Calculations on the band of the O-H stretch of hydrogen-bonded OH bonded to Si (the lower in wavenumber of 2 such; one mode per cell) at the reacting site after the step Ru(chd)(CO)3 → Ru(chd)(CO)2* + CO (chd = 1,3-cyclohexadiene) on α-cristobalite SiO<sub>2</sub>(101) surface with 4.9 single silanol groups per nm² (lateral cell size 1.6 nm²) with r2SCAN+rVV10 (remark: the product may have lower forms) yield a mean length of the stretching bonds of 0.968 Å, a Cartesian force constant between the bond's two atoms (along the bond) of 46.4 eV/Å² and a hydrogen-bond length from H to O of 1.94 Å.